Calculated properties

Y3NbRu4 [P4/mmm], neutral Y vacancy (14-fold site), 32-atom cell | hybrid DFT (HSE06) | density of states within about 0.4 eV of the Fermi level: 0.414 states/eV per atom
ScZnVO4 [Imma, #74], neutral vacancy on the vanadium sublattice, 28-site supercell | DFT (r2SCAN) (remark: doubtful: differences from other cells or methods may come from unequal k-meshes, smearings or other settings) | largest spin moment on one atom: 0.924 μB